{"formula": "zinc oxide", "case": "nickel substituting for zinc, charge state +1, 3 unpaired electrons, free-carrier scattering neglected, defect concentration 1 × 10²⁰ cm⁻³", "xc": "r²SCAN + T-matrix and Boltzmann transport", "remark": "this method missed its lab check on dopants that give free carriers; the defect's scattering is probably a little low; leaves out scattering by the defect's spin or reorientation; the longest shear waves are probably too slow", "mean phonon-defect scattering rate from the force-constant change alone (0.5 THz) [ns⁻¹]": 0.0077, "mean phonon-defect scattering rate from the force-constant change alone (1 THz) [ns⁻¹]": 0.10}
{"formula": "monoclinic zirconium dioxide", "sg": "P2_1/c", "case": "hydrogen substituting for oxygen, threefold-coordinated O site, +1 charge state, free-carrier scattering neglected, defect concentration 1×10²⁰ cm⁻³", "xc": "HSE06 (partly with r²SCAN force constants) + T-matrix and Boltzmann transport", "remark": "the same calculation in r2SCAN missed its lab check on dopants that give free carriers; the defect's scattering is probably a little low; the host's anharmonic force constants fit less well than usual", "mean phonon-defect scattering rate from the force-constant change alone (1.5 THz) [ns⁻¹]": 0.44, "mean phonon-defect scattering rate from the force-constant change alone (2 THz) [ns⁻¹]": 1.5, "mean phonon-defect scattering rate from the force-constant change alone (3 THz) [ns⁻¹]": 9.4, "mean phonon-defect scattering rate from the force-constant change alone (4 THz) [ns⁻¹]": 30, "mean phonon-defect scattering rate from the force-constant change alone (6 THz) [ns⁻¹]": 58, "mean phonon-defect scattering rate from the force-constant change alone (8 THz) [ns⁻¹]": 85}
{"formula": "beta-silicon carbide", "case": "interstitial chlorine atom, 1E20 defects/cc, defect charge +1, free-carrier scattering off", "xc": "PBEsol (partly with r²SCAN force constants) + T-matrix and Boltzmann transport", "remark": "the same calculation in r2SCAN missed its lab check on dopants that give free carriers; the defect's scattering is probably a little low; from a small supercell, whose images affect the defect strongly", "mean phonon-defect scattering rate from the force-constant change alone (2 THz) [ns⁻¹]": 0.093, "mean phonon-defect scattering rate from the force-constant change alone (3 THz) [ns⁻¹]": 0.58, "mean phonon-defect scattering rate from the force-constant change alone (4 THz) [ns⁻¹]": 2.5, "mean phonon-defect scattering rate from the force-constant change alone (6 THz) [ns⁻¹]": 30, "mean phonon-defect scattering rate from the force-constant change alone (8 THz) [ns⁻¹]": 110, "mean phonon-defect scattering rate from the force-constant change alone (12 THz) [ns⁻¹]": 81}
{"formula": "bromellite (beryllium oxide)", "case": "interstitial hydrogen atom, 1E20 defects/cc, defect charge +1, free-carrier scattering off", "xc": "HSE06 (partly with r²SCAN force constants) + T-matrix and Boltzmann transport", "remark": "the same calculation in r2SCAN missed its lab check on dopants that give free carriers; the defect's scattering is probably a little low; rough, as an atom is too loosely held to be harmonic", "mean phonon-defect scattering rate from the force-constant change alone (3 THz) [ns⁻¹]": 7.7, "mean phonon-defect scattering rate from the force-constant change alone (4 THz) [ns⁻¹]": 48, "mean phonon-defect scattering rate from the force-constant change alone (6 THz) [ns⁻¹]": 250, "mean phonon-defect scattering rate from the force-constant change alone (8 THz) [ns⁻¹]": 110, "mean phonon-defect scattering rate from the force-constant change alone (12 THz) [ns⁻¹]": 82, "mean phonon-defect scattering rate from the force-constant change alone (16 THz) [ns⁻¹]": 120}
{"formula": "beta-gallium(III) oxide", "case": "chlorine substituting for oxygen, 1 × 10²⁰ defects per cm³ in charge state +1, on the three-coordinate oxygen site next to two octahedrally coordinated gallium atoms, excluding scattering by free carriers", "xc": "r²SCAN + T-matrix and Boltzmann transport", "remark": "this method missed its lab check on dopants that give free carriers; the defect's scattering is probably a little low", "mean phonon-defect scattering rate from the force-constant change alone (1.5 THz) [ns⁻¹]": 0.85, "mean phonon-defect scattering rate from the force-constant change alone (2 THz) [ns⁻¹]": 4.1, "mean phonon-defect scattering rate from the force-constant change alone (3 THz) [ns⁻¹]": 33, "mean phonon-defect scattering rate from the force-constant change alone (4 THz) [ns⁻¹]": 55, "mean phonon-defect scattering rate from the force-constant change alone (6 THz) [ns⁻¹]": 65}
{"formula": "magnesium oxide", "case": "carbon substituting for magnesium, off-centre C configuration, q = +2, n_def = 1 × 10^20 cm^-3, phonon–electron scattering omitted", "xc": "HSE06 (partly with r²SCAN force constants) + T-matrix and Boltzmann transport", "remark": "the same calculation in r2SCAN missed its lab check on dopants that give free carriers; the defect's scattering is probably a little low", "mean phonon-defect scattering rate from the force-constant change alone (2 THz) [ns⁻¹]": 4.4, "mean phonon-defect scattering rate from the force-constant change alone (3 THz) [ns⁻¹]": 19, "mean phonon-defect scattering rate from the force-constant change alone (4 THz) [ns⁻¹]": 57, "mean phonon-defect scattering rate from the force-constant change alone (6 THz) [ns⁻¹]": 220, "mean phonon-defect scattering rate from the force-constant change alone (8 THz) [ns⁻¹]": 260, "mean phonon-defect scattering rate from the force-constant change alone (12 THz) [ns⁻¹]": 280}
{"formula": "ZnInGaO4", "sg": "R3m", "case": "Er on In's site, ordered model, neutral, 1e20 defects/cm³", "xc": "r²SCAN + T-matrix and Boltzmann transport", "remark": "this method missed its lab check; the real, disordered material conducts heat much less well", "mean phonon-defect scattering rate from the force-constant change alone (0.5 THz) [ns⁻¹]": 0.0013, "mean phonon-defect scattering rate from the force-constant change alone (1 THz) [ns⁻¹]": 0.018, "mean phonon-defect scattering rate from the force-constant change alone (1.5 THz) [ns⁻¹]": 0.084, "mean phonon-defect scattering rate from the force-constant change alone (2 THz) [ns⁻¹]": 4.6, "mean phonon-defect scattering rate from the force-constant change alone (3 THz) [ns⁻¹]": 13, "mean phonon-defect scattering rate from the force-constant change alone (4 THz) [ns⁻¹]": 12}
{"formula": "zinc blende GeSi", "sg": "F-43m", "case": "antimony substituting for silicon, ordered host, 1×10²⁰ defects per cm³ in charge state +1, excluding free-carrier scattering", "xc": "r²SCAN + T-matrix and Boltzmann transport", "remark": "this method missed its lab check on dopants that give free carriers; the real, disordered material conducts heat much less well", "mean phonon-defect scattering rate from the force-constant change alone (0.5 THz) [ns⁻¹]": 0.00081, "mean phonon-defect scattering rate from the force-constant change alone (1 THz) [ns⁻¹]": 0.016, "mean phonon-defect scattering rate from the force-constant change alone (1.5 THz) [ns⁻¹]": 0.12, "mean phonon-defect scattering rate from the force-constant change alone (2 THz) [ns⁻¹]": 0.81, "mean phonon-defect scattering rate from the force-constant change alone (3 THz) [ns⁻¹]": 24, "mean phonon-defect scattering rate from the force-constant change alone (4 THz) [ns⁻¹]": 13}
{"formula": "carbon", "sg": "Fd-3m", "case": "substitutional aluminum impurity, charge state +1, 2 unpaired electrons, free-carrier scattering neglected, defect concentration 1 × 10²⁰ cm⁻³", "xc": "r²SCAN + T-matrix and Boltzmann transport", "remark": "this method missed its lab check on dopants that give free carriers; leaves out scattering by the defect's spin or reorientation; rough, as its spin state depends on the k-points; sensitive to a small gap between the defect's levels", "mean phonon-defect scattering rate from the force-constant change alone (4 THz) [ns⁻¹]": 0.51, "mean phonon-defect scattering rate from the force-constant change alone (6 THz) [ns⁻¹]": 2.8, "mean phonon-defect scattering rate from the force-constant change alone (8 THz) [ns⁻¹]": 10, "mean phonon-defect scattering rate from the force-constant change alone (12 THz) [ns⁻¹]": 96, "mean phonon-defect scattering rate from the force-constant change alone (16 THz) [ns⁻¹]": 220, "mean phonon-defect scattering rate from the force-constant change alone (24 THz) [ns⁻¹]": 110}
{"formula": "gallium arsenide", "case": "interstitial hydrogen atom, 1E20 defects/cc, defect charge +1, free-carrier scattering off", "xc": "PBEsol (partly with r²SCAN force constants) + T-matrix and Boltzmann transport", "remark": "the same calculation in r2SCAN missed its lab check on dopants that give free carriers; the defect's scattering is probably a little low; from a small supercell, whose images affect the defect strongly; rough, as an atom is too loosely held to be harmonic", "mean phonon-defect scattering rate from the force-constant change alone (0.5 THz) [ns⁻¹]": 0.14, "mean phonon-defect scattering rate from the force-constant change alone (1 THz) [ns⁻¹]": 5.4, "mean phonon-defect scattering rate from the force-constant change alone (1.5 THz) [ns⁻¹]": 100, "mean phonon-defect scattering rate from the force-constant change alone (2 THz) [ns⁻¹]": 45, "mean phonon-defect scattering rate from the force-constant change alone (3 THz) [ns⁻¹]": 30, "mean phonon-defect scattering rate from the force-constant change alone (4 THz) [ns⁻¹]": 5.6}
{"formula": "alpha-Al2O3", "sg": "R-3c", "case": "interstitial Mg, charge +2, no free-carrier scattering, 1e20 defects/cm³", "xc": "r²SCAN + T-matrix and Boltzmann transport", "remark": "this method missed its lab check on dopants that give free carriers; the defect's scattering is probably a little low", "mean phonon-defect scattering rate from the force-constant change alone (2 THz) [ns⁻¹]": 0.64, "mean phonon-defect scattering rate from the force-constant change alone (3 THz) [ns⁻¹]": 3.3, "mean phonon-defect scattering rate from the force-constant change alone (4 THz) [ns⁻¹]": 11, "mean phonon-defect scattering rate from the force-constant change alone (6 THz) [ns⁻¹]": 93, "mean phonon-defect scattering rate from the force-constant change alone (8 THz) [ns⁻¹]": 170, "mean phonon-defect scattering rate from the force-constant change alone (12 THz) [ns⁻¹]": 190}
{"formula": "monoclinic hafnia", "sg": "P2_1/c", "case": "interstitial hydrogen atom, 1E20 defects/cc, defect charge +1, free-carrier scattering off", "xc": "r²SCAN + T-matrix and Boltzmann transport", "remark": "this method missed its lab check on dopants that give free carriers; the defect's scattering is probably a little low; the host's anharmonic force constants fit less well than usual", "mean phonon-defect scattering rate from the force-constant change alone (1.5 THz) [ns⁻¹]": 0.41, "mean phonon-defect scattering rate from the force-constant change alone (2 THz) [ns⁻¹]": 1.5, "mean phonon-defect scattering rate from the force-constant change alone (3 THz) [ns⁻¹]": 9.8, "mean phonon-defect scattering rate from the force-constant change alone (4 THz) [ns⁻¹]": 23, "mean phonon-defect scattering rate from the force-constant change alone (6 THz) [ns⁻¹]": 40, "mean phonon-defect scattering rate from the force-constant change alone (8 THz) [ns⁻¹]": 52}
{"formula": "tetragonal germania", "case": "carbon substituting for oxygen, uncharged defects, concentration 1×10^20 cm^-3", "xc": "r²SCAN + T-matrix and Boltzmann transport", "remark": "this method missed its lab check; the change in the bonds probably reaches beyond the atoms calculated", "mean phonon-defect scattering rate from the force-constant change alone (1.5 THz) [ns⁻¹]": 0.29, "mean phonon-defect scattering rate from the force-constant change alone (2 THz) [ns⁻¹]": 0.96, "mean phonon-defect scattering rate from the force-constant change alone (3 THz) [ns⁻¹]": 6.8, "mean phonon-defect scattering rate from the force-constant change alone (4 THz) [ns⁻¹]": 42, "mean phonon-defect scattering rate from the force-constant change alone (6 THz) [ns⁻¹]": 49, "mean phonon-defect scattering rate from the force-constant change alone (8 THz) [ns⁻¹]": 30}
{"formula": "bixbyite indium(III) oxide", "sg": "Ia-3", "case": "germanium substituting for indium, In site with S6 symmetry, charge state +1, free-carrier scattering neglected, defect concentration 1 × 10²⁰ cm⁻³", "xc": "PBEsol (partly with r²SCAN force constants) + T-matrix and Boltzmann transport", "remark": "the same calculation in r2SCAN missed its lab check on dopants that give free carriers; the defect's scattering is probably a little low", "mean phonon-defect scattering rate from the force-constant change alone (0.5 THz) [ns⁻¹]": 0.0060, "mean phonon-defect scattering rate from the force-constant change alone (1 THz) [ns⁻¹]": 0.082, "mean phonon-defect scattering rate from the force-constant change alone (1.5 THz) [ns⁻¹]": 0.40, "mean phonon-defect scattering rate from the force-constant change alone (2 THz) [ns⁻¹]": 1.5, "mean phonon-defect scattering rate from the force-constant change alone (3 THz) [ns⁻¹]": 16, "mean phonon-defect scattering rate from the force-constant change alone (4 THz) [ns⁻¹]": 27}
{"formula": "zinc blende boron phosphide", "case": "carbon substituting for phosphorus, 1E20 defects/cc, defect charge -1, free-carrier scattering off", "xc": "r²SCAN + T-matrix and Boltzmann transport", "remark": "this method missed its lab check on dopants that give free carriers", "mean phonon-defect scattering rate from the force-constant change alone (1.5 THz) [ns⁻¹]": 0.0011, "mean phonon-defect scattering rate from the force-constant change alone (2 THz) [ns⁻¹]": 0.0041, "mean phonon-defect scattering rate from the force-constant change alone (3 THz) [ns⁻¹]": 0.033, "mean phonon-defect scattering rate from the force-constant change alone (4 THz) [ns⁻¹]": 0.16, "mean phonon-defect scattering rate from the force-constant change alone (6 THz) [ns⁻¹]": 1.5, "mean phonon-defect scattering rate from the force-constant change alone (8 THz) [ns⁻¹]": 7.0}
{"formula": "cubic boron arsenide", "case": "beryllium substituting for boron, 1E20 defects/cc, defect charge -1, free-carrier scattering off", "xc": "HSE06 (partly with r²SCAN force constants) + T-matrix and Boltzmann transport", "remark": "the same calculation in r2SCAN missed its lab check on dopants that give free carriers", "mean phonon-defect scattering rate from the force-constant change alone (1.5 THz) [ns⁻¹]": 0.058, "mean phonon-defect scattering rate from the force-constant change alone (2 THz) [ns⁻¹]": 0.19, "mean phonon-defect scattering rate from the force-constant change alone (3 THz) [ns⁻¹]": 1.3, "mean phonon-defect scattering rate from the force-constant change alone (4 THz) [ns⁻¹]": 9.1, "mean phonon-defect scattering rate from the force-constant change alone (6 THz) [ns⁻¹]": 32, "mean phonon-defect scattering rate from the force-constant change alone (8 THz) [ns⁻¹]": 22}